{"formula": "Ge4Si", "sg": "C2/m", "case": "neutral Ge-on-Si antisite defect (Ge_Si), 30-site supercell, μ_Si at the Si-rich limit", "xc": "PBEsol", "formation energy [eV]": 0.0}
{"formula": "AlGa2NP2", "sg": "Cm", "case": "neutral P vacancy (V_P) (site 3 of 4), 36-site supercell, all Δμ = 0 relative to the elemental phases", "xc": "SG4", "remark": "doubtful: it includes the strain energy of another functional's geometry", "formation energy [eV]": 0.9}